Calculated properties

intermetallic SrLaAg2Ga2 [P-3m1], +2.4% uniaxial strain along [11-20]; LDA; calculated band gap 0.00 eV